Calculated properties

[DFT (r2SCAN)] CuGa3 (Immm, No. 71): density of states at the Fermi level = 0.32 per eV per atom
[DFT (r2SCAN)] TaNbIn (I4mm, No. 107): density of states at the Fermi level = 0.65 per eV per atom